Relaxed structures from a DFT study of Tc on Al's site in Al2O3 (R-3c)

They can include metastable forms and reference structures, such as a clean host or a free molecule. Learned potentials proposed many of the starting structures, and made any amorphous part.

A periodic cell (Al75O114Tc, charge -2), relaxed in HSE06:
190
Lattice="4.7596 10.9917 -4.3321 7.1393 -9.6178 -4.3321 -11.8989 -1.374 -4.3321" pbc="T T T"
Al -0.004 -0.003 -11.09
Al -0.009 -2.751 -10.59
Al -2.372 1.367 -10.59
Al 2.384 1.373 -10.596
O -3.121 -5.398 -9.758
O -0.914 -4.172 -9.817
O -3.105 -2.873 -9.796
O -0.718 -1.253 -9.796
O -3.315 0.004 -9.796
O 1.476 -0.004 -9.758
O -0.689 1.295 -9.817
O 1.658 2.854 -9.751
O 1.645 -2.86 -9.748
O 4.03 -1.259 -9.747
O 6.214 0.004 -9.749
O 4.031 1.265 -9.749
O -3.105 2.855 -9.748
O -0.923 4.124 -9.747
O -3.121 5.369 -9.739
Al -4.766 -5.495 -8.895
Al 0.001 -5.493 -8.909
Al -2.38 -1.374 -8.867
Al 2.383 -1.38 -8.895
Al 7.139 -1.375 -8.91
Al -0.003 2.747 -8.909
Al -4.756 2.753 -8.895
Al 4.757 2.753 -8.908
Al -2.396 6.856 -8.902
Al -2.389 -4.159 -8.464
Al -4.787 0.027 -8.464
Al 0.037 0.011 -8.464
Al -4.758 -8.245 -8.424
Al 2.366 -4.118 -8.409
Al 4.76 0.002 -8.424
Al 9.519 0 -8.448
Al -2.376 4.108 -8.409
Al 2.376 4.122 -8.428
Al -4.759 8.246 -8.422
O -1.549 -2.764 -7.777
O -3.999 -1.398 -7.777
O -1.591 0.041 -7.777
O -3.826 -9.622 -7.596
O -6.413 -8.352 -7.591
O -1.649 -8.359 -7.584
O -4.033 -6.766 -7.581
O 0.728 -6.756 -7.581
O -6.219 -5.504 -7.585
O -1.461 -5.523 -7.599
O 3.3 -5.479 -7.562
O -4.031 -4.247 -7.586
O 0.729 -4.238 -7.576
O 5.491 -4.229 -7.577
O -6.414 -2.634 -7.576
O 3.117 -2.634 -7.585
O 7.865 -2.64 -7.594
O 0.935 -1.368 -7.586
O 5.68 -1.378 -7.591
O 10.444 -1.376 -7.606
O -6.432 -0.095 -7.599
O 3.117 -0.109 -7.581
O 7.866 -0.113 -7.606
O -4.042 1.493 -7.586
O 0.754 1.496 -7.599
O 5.487 1.498 -7.595
O 10.248 1.489 -7.606
O -1.454 2.75 -7.576
O -6.223 2.754 -7.581
O 3.304 2.752 -7.584
O 8.06 2.753 -7.594
O -4.036 4.016 -7.585
O 0.728 4.008 -7.581
O 5.486 4.017 -7.579
O -6.406 5.608 -7.591
O -1.665 5.597 -7.562
O 3.11 5.599 -7.579
O -3.842 6.87 -7.577
O -6.405 8.131 -7.594
O -1.658 8.126 -7.571
O -4.024 9.728 -7.579
O 0.908 6.839 -7.523
Al 9.519 -2.742 -6.757
Al 7.145 1.372 -6.757
Al -7.134 -6.872 -6.731
Al -2.382 -6.872 -6.737
Al 2.372 -6.856 -6.725
Al -4.676 -2.699 -6.726
Al -0.083 -2.7 -6.726
Al 4.76 -2.743 -6.731
Al -2.379 1.278 -6.726
Al -7.14 1.377 -6.737
Al 2.383 1.373 -6.737
Al -4.764 5.493 -6.731
Al -0.008 5.482 -6.725
Al 4.757 5.5 -6.738
Al -2.374 9.618 -6.738
Tc -2.379 -1.374 -6.382
Al 2.384 -9.606 -6.263
Al 0.001 -5.478 -6.268
Al 4.763 -5.495 -6.255
Al -7.124 -1.383 -6.268
Al 7.142 -1.364 -6.258
Al -9.522 2.746 -6.264
Al -0.016 2.739 -6.268
Al 4.759 2.752 -6.264
Al -2.382 6.872 -6.255
Al 2.368 6.868 -6.263
Al 7.139 6.867 -6.255
Al -4.762 -5.472 -6.245
Al 2.361 -1.388 -6.245
Al -4.738 2.739 -6.245
O 6.363 0.13 -5.485
O 4.033 -9.728 -5.421
O 1.644 -8.13 -5.402
O 6.416 -8.131 -5.417
O -0.917 -6.869 -5.419
O 3.84 -6.86 -5.404
O -3.106 -5.633 -5.41
O 1.653 -5.614 -5.408
O 6.414 -5.608 -5.414
O -5.554 -4.048 -5.406
O -0.722 -4.022 -5.414
O 4.051 -4.013 -5.407
O 1.523 -2.786 -5.406
O -8.068 -2.746 -5.408
O 6.22 -2.742 -5.416
O -10.242 -1.481 -5.402
O -5.501 -1.485 -5.414
O 4.03 -1.488 -5.415
O -7.87 0.107 -5.419
O 1.673 0.127 -5.41
O -10.439 1.373 -5.417
O -5.705 1.385 -5.41
O -0.915 1.385 -5.414
O 3.839 1.383 -5.419
O -7.877 2.633 -5.419
O 1.648 2.64 -5.419
O -3.108 2.712 -5.406
O 6.405 2.654 -5.426
O -5.486 4.234 -5.415
O -0.724 4.238 -5.408
O 4.029 4.232 -5.417
O -3.309 5.514 -5.407
O 1.459 5.488 -5.402
O 6.215 5.493 -5.414
O -0.739 6.756 -5.404
O 4.029 6.753 -5.417
O 6.418 8.348 -5.404
O 1.649 8.357 -5.421
O 3.838 9.615 -5.421
O -3.425 -2.917 -5.322
O -0.52 -1.508 -5.322
O -3.193 0.303 -5.322
Al 4.76 -8.243 -4.578
Al -2.368 -4.122 -4.577
Al 2.4 -4.13 -4.57
Al -9.513 0 -4.575
Al -4.765 -0.01 -4.577
Al -0.006 0.01 -4.577
Al 4.762 -0.002 -4.577
Al -2.383 4.143 -4.57
Al 2.378 4.117 -4.575
Al 4.761 8.243 -4.578
Al 2.378 -6.87 -4.09
Al -4.762 -2.787 -4.086
Al 0.036 -2.731 -4.086
Al 4.771 -2.738 -4.077
Al -7.137 1.378 -4.096
Al -2.412 1.396 -4.086
Al 2.382 1.37 -4.096
Al 0.002 5.494 -4.09
Al 4.758 5.495 -4.092
O 3.105 2.859 -3.252
O 3.1 5.376 -3.263
O 3.112 -5.389 -3.245
O 0.932 -4.125 -3.238
O -1.644 -2.873 -3.243
O 3.125 -2.867 -3.23
O -4.046 -1.262 -3.243
O 0.763 -1.26 -3.191
O -6.225 0.003 -3.247
O -1.449 0.013 -3.243
O 3.304 0 -3.249
O -4.05 1.291 -3.191
O 0.736 1.268 -3.247
O -1.653 2.869 -3.239
O 0.918 4.117 -3.247
Al -2.38 -1.374 -2.449
Al 2.396 -1.374 -2.393
Al -0.002 2.743 -2.406
Al 0.008 -0.009 -1.931

A periodic cell (Al75O114Tc, charge -1, net moment 1 μB), relaxed in HSE06:
190
Lattice="4.7596 10.9917 -4.3321 7.1393 -9.6178 -4.3321 -11.8989 -1.374 -4.3321" pbc="T T T"
Al 0 0 -11.099
Al 0.005 -2.772 -10.614
Al -2.403 1.382 -10.614
Al 2.398 1.39 -10.614
O -0.793 -1.333 -9.867
O 1.551 -0.02 -9.867
O -0.758 1.352 -9.866
O -0.922 -4.136 -9.756
O 1.654 -2.869 -9.753
O -3.311 0.002 -9.753
O 4.043 1.27 -9.756
O -3.121 2.867 -9.756
O 1.657 2.866 -9.753
O -3.11 -5.386 -9.747
O -3.112 -2.865 -9.746
O 4.037 -1.263 -9.747
O 6.219 0 -9.747
O -0.925 4.128 -9.746
O -3.11 5.386 -9.747
Al -4.758 -5.498 -8.903
Al 0.001 -5.496 -8.901
Al -2.361 -1.36 -8.895
Al 2.359 -1.365 -8.895
Al 7.141 -1.372 -8.903
Al -4.761 2.747 -8.901
Al 0.003 2.725 -8.895
Al 4.759 2.75 -8.901
Al -2.382 6.87 -8.903
Tc 0 0 -8.451
Al -4.764 -8.244 -8.431
Al -2.383 -4.117 -8.427
Al 2.384 -4.115 -8.417
Al -4.755 -0.007 -8.417
Al 4.757 -0.005 -8.427
Al 9.522 -0.004 -8.43
Al -2.374 4.122 -8.427
Al 2.371 4.122 -8.417
Al -4.757 8.248 -8.431
O -3.83 -9.615 -7.617
O -6.431 -8.34 -7.619
O -1.65 -8.348 -7.586
O -4.034 -6.762 -7.583
O 0.728 -6.767 -7.578
O -6.217 -5.496 -7.581
O -1.461 -5.497 -7.583
O 3.305 -5.498 -7.581
O 0.729 -4.26 -7.576
O -4.035 -4.243 -7.58
O 5.5 -4.242 -7.579
O 3.166 -2.668 -7.584
O -6.424 -2.642 -7.579
O -1.657 -2.644 -7.584
O 7.868 -2.636 -7.581
O -3.893 -1.408 -7.584
O 5.692 -1.373 -7.58
O 10.437 -1.399 -7.619
O -6.414 -0.113 -7.581
O 3.119 -0.113 -7.584
O 7.872 -0.112 -7.583
O -4.054 1.498 -7.576
O 5.491 1.484 -7.583
O 10.242 1.491 -7.617
O 8.054 2.745 -7.586
O -6.224 2.753 -7.578
O -1.462 2.758 -7.584
O 3.325 2.762 -7.576
O -4.031 4.014 -7.583
O 5.496 4.014 -7.578
O 0.727 4.076 -7.584
O -6.404 5.603 -7.587
O -1.657 5.616 -7.58
O 3.109 5.611 -7.581
O -3.839 6.874 -7.583
O 0.924 6.884 -7.579
O -6.412 8.125 -7.617
O -1.651 8.132 -7.581
O -4.007 9.739 -7.619
O 1.034 -1.533 -7.513
O -1.845 -0.13 -7.512
O 0.81 1.662 -7.512
Al -7.137 -6.87 -6.74
Al -2.383 -6.865 -6.735
Al 2.379 -6.869 -6.738
Al -4.775 -2.76 -6.74
Al -0.009 -2.764 -6.736
Al 4.778 -2.755 -6.74
Al 9.518 -2.745 -6.74
Al -7.139 1.374 -6.738
Al -2.389 1.39 -6.736
Al 2.398 1.374 -6.736
Al 7.136 1.369 -6.735
Al -4.754 5.496 -6.735
Al -0.003 5.515 -6.74
Al 4.759 5.495 -6.738
Al -2.382 9.616 -6.74
Al 2.377 -9.616 -6.255
Al -4.761 -5.501 -6.254
Al 0.001 -5.501 -6.258
Al 4.761 -5.499 -6.259
Al -7.143 -1.374 -6.259
Al -2.41 -1.363 -6.25
Al 2.385 -1.406 -6.251
Al 7.145 -1.373 -6.254
Al -9.517 2.75 -6.255
Al -4.765 2.75 -6.258
Al 0.025 2.769 -6.25
Al 4.764 2.752 -6.258
Al -2.384 6.874 -6.254
Al 2.382 6.873 -6.259
Al 7.14 6.867 -6.255
O 4.028 -9.73 -5.424
O 1.65 -8.133 -5.411
O 6.411 -8.13 -5.432
O -0.921 -6.867 -5.414
O 3.834 -6.872 -5.422
O -3.106 -5.601 -5.421
O 1.653 -5.614 -5.413
O 6.414 -5.607 -5.421
O -5.492 -4.012 -5.415
O -0.73 -4.017 -5.415
O 4.039 -4.02 -5.406
O -8.063 -2.751 -5.421
O 1.468 -2.774 -5.373
O 6.22 -2.75 -5.415
O -3.311 -2.749 -5.411
O -10.247 -1.487 -5.432
O -5.502 -1.488 -5.406
O -0.732 -1.492 -5.419
O 4.036 -1.493 -5.411
O -7.869 0.116 -5.422
O -3.137 0.115 -5.372
O 1.658 0.112 -5.42
O 6.403 0.111 -5.421
O -10.44 1.377 -5.424
O -5.689 1.376 -5.412
O -0.927 1.38 -5.419
O 3.844 1.376 -5.415
O -7.868 2.637 -5.411
O -3.114 2.64 -5.414
O 6.407 2.636 -5.414
O 1.668 2.659 -5.373
O -5.487 4.231 -5.414
O -0.726 4.242 -5.411
O 4.036 4.239 -5.413
O -3.298 5.49 -5.421
O 1.462 5.508 -5.406
O 6.218 5.495 -5.411
O -0.729 6.762 -5.415
O 4.035 6.756 -5.422
O 1.649 8.358 -5.421
O 6.412 8.353 -5.425
O 3.836 9.617 -5.432
Al 4.762 -8.246 -4.587
Al -2.38 -4.119 -4.573
Al 2.386 -4.134 -4.563
Al -9.522 -0.001 -4.587
Al -4.773 0.001 -4.563
Al 0 0 -4.598
Al 4.758 -0.002 -4.573
Al -2.377 4.121 -4.573
Al 2.387 4.133 -4.563
Al 4.76 8.247 -4.587
Al 2.38 -6.873 -4.093
Al 0.01 -2.751 -4.094
Al 4.757 -2.752 -4.093
Al -4.762 -2.743 -4.093
Al -7.142 1.375 -4.093
Al -2.387 1.367 -4.094
Al 2.378 1.384 -4.094
Al 0.005 5.496 -4.093
Al 4.762 5.498 -4.093
O -1.648 -2.859 -3.253
O 0.73 -1.261 -3.255
O -1.457 -0.002 -3.255
O 3.3 0.002 -3.253
O 0.727 1.263 -3.255
O -1.652 2.857 -3.253
O 3.108 -5.386 -3.249
O 0.922 -4.129 -3.239
O 3.113 -2.866 -3.243
O -4.039 -1.264 -3.243
O -6.219 0.002 -3.249
O -4.037 1.266 -3.239
O 3.115 2.863 -3.239
O 0.925 4.129 -3.243
O 3.111 5.385 -3.249
Al -2.382 -1.373 -2.413
Al 2.379 -1.376 -2.414
Al 0.002 2.749 -2.413
Al 0 0 -1.943

A periodic cell (Al75O114Tc, charge +1, net moment 3 μB), relaxed in HSE06:
190
Lattice="4.7596 10.9917 -4.3321 7.1393 -9.6178 -4.3321 -11.8989 -1.374 -4.3321" pbc="T T T"
Al 0.003 0.002 -11.089
Al 0.008 -2.757 -10.6
Al -2.376 1.386 -10.6
Al 2.382 1.374 -10.59
O -0.925 -4.124 -9.75
O -3.112 -2.866 -9.759
O -0.722 -1.262 -9.759
O -3.306 0.006 -9.759
O -0.725 1.261 -9.75
O -3.114 -5.385 -9.749
O 1.651 -2.861 -9.748
O 4.033 -1.263 -9.746
O 1.461 -0.005 -9.749
O 6.217 0 -9.748
O 4.03 1.261 -9.745
O -3.107 2.861 -9.748
O 1.651 2.855 -9.746
O -0.924 4.121 -9.75
O -3.11 5.383 -9.749
Al -2.38 -1.374 -9.018
Al -4.77 -5.499 -8.907
Al 0.004 -5.499 -8.908
Al 2.388 -1.381 -8.907
Al 7.138 -1.376 -8.91
Al 4.76 2.746 -8.903
Al -4.757 2.759 -8.907
Al 0 2.752 -8.908
Al -2.393 6.868 -8.903
Al -4.759 -8.243 -8.423
Al -2.389 -4.158 -8.448
Al 2.39 -4.128 -8.432
Al -4.786 0.025 -8.449
Al 0.035 0.01 -8.448
Al 4.758 0 -8.423
Al 9.519 0 -8.43
Al -2.38 4.134 -8.432
Al 2.38 4.107 -8.42
Al -4.76 8.246 -8.422
O -3.837 -9.616 -7.582
O -6.41 -8.355 -7.582
O -1.655 -8.355 -7.579
O -4.031 -6.756 -7.58
O 0.726 -6.76 -7.579
O -6.216 -5.494 -7.584
O -1.457 -5.498 -7.58
O 3.306 -5.497 -7.582
O -4.029 -4.23 -7.58
O 0.743 -4.249 -7.587
O 5.489 -4.233 -7.582
O -1.603 -2.661 -7.62
O -6.431 -2.64 -7.587
O 3.106 -2.637 -7.584
O 7.867 -2.635 -7.585
O -3.883 -1.403 -7.62
O 0.918 -1.374 -7.58
O 5.681 -1.374 -7.583
O 10.441 -1.373 -7.583
O -6.412 -0.111 -7.58
O -1.654 -0.058 -7.62
O 3.107 -0.113 -7.58
O 7.869 -0.112 -7.583
O -4.029 1.482 -7.58
O 0.73 1.487 -7.58
O 5.487 1.485 -7.582
O 10.247 1.485 -7.583
O -6.215 2.747 -7.58
O 3.304 2.744 -7.579
O 8.063 2.748 -7.585
O -1.451 2.768 -7.587
O -4.029 4.008 -7.584
O 0.732 4.008 -7.579
O 5.488 4.008 -7.579
O -6.41 5.607 -7.582
O -1.652 5.611 -7.582
O 3.111 5.601 -7.579
O -3.839 6.87 -7.583
O 0.923 6.863 -7.571
O -6.411 8.131 -7.585
O -1.659 8.133 -7.578
O -4.033 9.731 -7.579
Al 9.52 -2.752 -6.757
Al 7.136 1.375 -6.757
Al -7.14 -6.868 -6.744
Al -2.381 -6.874 -6.736
Al 2.377 -6.865 -6.735
Al -4.827 -2.791 -6.738
Al 0.071 -2.785 -6.738
Al 4.758 -2.75 -6.744
Al -7.142 1.377 -6.736
Al 2.384 1.374 -6.736
Al -2.383 1.454 -6.738
Al -4.757 5.496 -6.744
Al -0.003 5.492 -6.735
Al 4.762 5.49 -6.733
Al -2.386 9.618 -6.733
Al -4.758 -5.509 -6.256
Al -0.001 -5.509 -6.256
Al 4.759 -5.496 -6.257
Al -7.15 -1.366 -6.256
Tc -2.38 -1.374 -6.296
Al 2.39 -1.366 -6.256
Al 7.127 -1.377 -6.268
Al -9.521 2.746 -6.258
Al 4.759 2.75 -6.258
Al -4.772 2.753 -6.256
Al 0.012 2.753 -6.256
Al -2.379 6.869 -6.256
Al 7.139 6.87 -6.257
Al 2.379 -9.614 -6.244
Al 2.377 6.868 -6.244
O 4.033 -9.73 -5.419
O 1.649 -8.132 -5.411
O 6.41 -8.132 -5.416
O -0.924 -6.873 -5.412
O 3.836 -6.869 -5.416
O -3.108 -5.617 -5.411
O 1.649 -5.609 -5.414
O 6.409 -5.609 -5.414
O -5.502 -4.02 -5.416
O -0.724 -4.002 -5.421
O 4.032 -4.011 -5.417
O -3.334 -2.82 -5.388
O 1.473 -2.755 -5.416
O -8.062 -2.745 -5.414
O 6.215 -2.747 -5.416
O -10.247 -1.484 -5.411
O -5.483 -1.494 -5.421
O -0.65 -1.477 -5.388
O 4.032 -1.486 -5.418
O -7.87 0.115 -5.412
O 1.659 0.117 -5.411
O 6.41 0.115 -5.418
O -3.155 0.175 -5.388
O -10.443 1.375 -5.413
O -5.691 1.378 -5.411
O -0.932 1.374 -5.421
O 3.841 1.376 -5.414
O -7.872 2.639 -5.414
O 1.654 2.636 -5.412
O 6.413 2.641 -5.417
O -3.111 2.653 -5.416
O -5.489 4.235 -5.418
O -0.726 4.233 -5.414
O 4.032 4.234 -5.413
O -3.302 5.498 -5.417
O 1.458 5.494 -5.411
O 6.216 5.498 -5.414
O -0.729 6.757 -5.416
O 4.03 6.758 -5.416
O 1.651 8.358 -5.419
O 6.412 8.356 -5.416
O 3.836 9.617 -5.419
Al 4.759 -8.242 -4.577
Al 2.388 -4.132 -4.571
Al -9.521 0.001 -4.571
Al 4.755 -0.002 -4.576
Al -2.375 4.134 -4.571
Al 2.381 4.123 -4.571
Al 4.762 8.243 -4.577
Al -2.361 -4.165 -4.542
Al -4.806 0.006 -4.542
Al 0.028 0.038 -4.542
Al 2.378 -6.871 -4.09
Al -4.778 -2.762 -4.064
Al 0.021 -2.757 -4.064
Al 4.749 -2.754 -4.1
Al -7.152 1.381 -4.088
Al -2.383 1.397 -4.064
Al 2.392 1.382 -4.088
Al 0.002 5.495 -4.09
Al 4.76 5.495 -4.09
O 3.109 -5.385 -3.25
O -1.649 -2.86 -3.259
O -4.032 -1.264 -3.259
O -1.459 0.002 -3.259
O 3.11 5.383 -3.25
O 0.925 -4.129 -3.246
O 3.106 -2.862 -3.25
O 0.734 -1.258 -3.239
O -6.225 0.001 -3.247
O 3.302 0.003 -3.247
O -4.038 1.265 -3.239
O 0.733 1.268 -3.247
O -1.646 2.866 -3.246
O 3.111 2.863 -3.247
O 0.924 4.123 -3.247
Al -2.38 -1.374 -2.408
Al 2.385 -1.374 -2.402
Al 0.004 2.753 -2.401
Al 0.003 -0.001 -1.912

A periodic cell (Al75O114Tc, charge +2, net moment 2 μB), relaxed in HSE06:
190
Lattice="4.7596 10.9917 -4.3321 7.1393 -9.6178 -4.3321 -11.8989 -1.374 -4.3321" pbc="T T T"
Al 0.088 -0.012 -11.014
Al 2.402 1.388 -10.584
Al 0.028 -2.767 -10.547
Al -2.389 1.435 -10.534
O -3.114 -2.857 -9.759
O -0.719 -1.268 -9.754
O -3.285 0.011 -9.771
O -0.727 1.251 -9.758
O -0.924 4.115 -9.754
O -3.106 5.386 -9.753
O -3.116 -5.393 -9.745
O -0.929 -4.126 -9.742
O 1.664 -2.858 -9.741
O 4.047 -1.26 -9.744
O 1.477 0.002 -9.737
O 6.244 0 -9.732
O 4.048 1.262 -9.744
O -3.121 2.88 -9.739
O 1.655 2.858 -9.745
Al -4.764 -5.51 -8.895
Al 0.001 -5.503 -8.9
Al -2.376 -1.374 -8.899
Al 2.398 -1.375 -8.893
Al 7.053 -1.44 -8.927
Al -4.77 2.763 -8.889
Al 0.006 2.751 -8.904
Al 4.76 2.758 -8.902
Al -2.38 6.867 -8.915
Tc 9.519 0.021 -8.458
Al -4.739 -8.248 -8.415
Al -2.378 -4.126 -8.403
Al 2.379 -4.122 -8.422
Al -4.762 0.003 -8.399
Al 0.004 -0.001 -8.396
Al 4.755 0.019 -8.417
Al -2.379 4.126 -8.42
Al 2.382 4.119 -8.424
Al -4.745 8.245 -8.427
O -3.833 -9.628 -7.574
O -6.409 -8.374 -7.575
O -1.651 -8.359 -7.578
O -4.03 -6.762 -7.579
O 0.726 -6.759 -7.582
O -6.215 -5.497 -7.584
O -1.458 -5.498 -7.577
O 3.304 -5.49 -7.589
O -4.031 -4.235 -7.582
O 0.728 -4.233 -7.583
O 5.491 -4.227 -7.584
O -6.408 -2.634 -7.59
O -1.651 -2.633 -7.585
O 3.112 -2.632 -7.583
O 7.862 -2.614 -7.596
O -3.834 -1.373 -7.589
O 0.926 -1.374 -7.579
O 5.7 -1.361 -7.579
O 10.441 -1.415 -7.554
O -6.412 -0.112 -7.583
O -1.652 -0.112 -7.586
O 3.114 -0.109 -7.579
O 7.887 -0.077 -7.557
O 10.313 1.44 -7.589
O -4.029 1.486 -7.583
O 0.729 1.487 -7.582
O 5.498 1.494 -7.576
O -6.219 2.745 -7.578
O -1.456 2.746 -7.589
O 3.306 2.749 -7.579
O 8.094 2.745 -7.591
O -4.032 4.009 -7.58
O 0.731 4.009 -7.583
O 5.492 4.01 -7.575
O -6.414 5.6 -7.573
O -1.652 5.608 -7.589
O 3.116 5.609 -7.582
O -3.84 6.867 -7.583
O 0.927 6.874 -7.577
O -6.414 8.113 -7.586
O -1.651 8.13 -7.581
O -4.032 9.727 -7.577
Al 2.374 -6.855 -6.751
Al -0.005 5.486 -6.751
Al -7.137 -6.85 -6.737
Al -2.377 -6.87 -6.737
Al 9.494 -2.798 -6.7
Al -4.762 -2.749 -6.746
Al 0.003 -2.749 -6.742
Al 4.75 -2.748 -6.738
Al -7.142 1.371 -6.736
Al -2.379 1.378 -6.743
Al 2.381 1.376 -6.737
Al 7.108 1.444 -6.691
Al -4.75 5.486 -6.735
Al 4.772 5.496 -6.738
Al -2.387 9.607 -6.742
Al 2.335 -9.599 -6.289
Al -4.758 -5.498 -6.254
Al -0.003 -5.494 -6.256
Al 4.761 -5.474 -6.274
Al -7.141 -1.374 -6.259
Al -2.379 -1.373 -6.261
Al 2.383 -1.371 -6.253
Al -9.517 2.729 -6.251
Al -4.763 2.749 -6.251
Al 0.002 2.747 -6.258
Al 4.741 2.758 -6.252
Al 2.393 6.827 -6.287
Al -2.395 6.862 -6.275
Al 7.148 6.864 -6.268
Al 7.115 -1.404 -6.212
O 4.037 -9.671 -5.449
O 6.399 -8.153 -5.4
O 1.656 -8.126 -5.411
O -0.922 -6.868 -5.412
O 3.824 -6.834 -5.428
O -3.109 -5.61 -5.415
O 1.646 -5.603 -5.415
O 6.404 -5.621 -5.411
O -5.487 -4.011 -5.418
O -0.728 -4.006 -5.416
O 4.03 -4.004 -5.42
O 6.213 -2.763 -5.411
O -8.061 -2.747 -5.417
O -3.301 -2.746 -5.415
O 1.458 -2.743 -5.414
O -10.254 -1.492 -5.413
O -5.488 -1.488 -5.422
O -0.731 -1.484 -5.414
O 4.04 -1.482 -5.422
O -7.868 0.109 -5.414
O -3.108 0.111 -5.415
O 1.654 0.114 -5.415
O 6.425 0.121 -5.424
O -10.45 1.362 -5.411
O -5.685 1.374 -5.417
O -0.925 1.375 -5.42
O 3.839 1.377 -5.414
O -7.871 2.632 -5.411
O -3.11 2.636 -5.417
O 1.651 2.636 -5.414
O 6.408 2.649 -5.41
O -5.491 4.236 -5.416
O -0.728 4.23 -5.417
O 4.026 4.242 -5.411
O -3.303 5.495 -5.421
O 1.454 5.5 -5.413
O 6.21 5.504 -5.412
O -0.745 6.734 -5.43
O 4.023 6.768 -5.406
O 1.622 8.356 -5.438
O 6.428 8.351 -5.421
O 3.848 9.58 -5.428
Al 4.745 -8.129 -4.6
Al -2.381 -4.127 -4.595
Al 2.382 -4.118 -4.58
Al -9.513 -0.006 -4.571
Al -4.766 0.003 -4.597
Al 0.005 0.005 -4.597
Al 4.757 0.004 -4.572
Al -2.383 4.125 -4.583
Al 2.375 4.117 -4.57
Al 4.839 8.187 -4.566
Al 2.364 -6.853 -4.096
Al -4.772 -2.76 -4.108
Al 0.014 -2.751 -4.103
Al 4.758 -2.747 -4.09
Al -7.144 1.375 -4.092
Al -2.386 1.392 -4.106
Al 2.382 1.376 -4.092
Al -0.001 5.476 -4.095
Al 4.749 5.477 -4.084
O 3.112 -5.386 -3.251
O -1.647 -2.861 -3.252
O 3.109 -2.861 -3.255
O -4.045 -1.261 -3.26
O -1.455 0.01 -3.256
O 3.301 0 -3.251
O 0.925 -4.12 -3.248
O 0.721 -1.258 -3.242
O -6.222 -0.006 -3.248
O -4.035 1.262 -3.248
O 0.723 1.269 -3.25
O -1.653 2.862 -3.247
O 3.105 2.859 -3.246
O 0.922 4.124 -3.245
O 3.102 5.38 -3.243
Al -2.39 -1.367 -2.559
Al 2.388 -1.376 -2.415
Al -0.005 2.761 -2.409
Al 0.03 0.031 -1.962
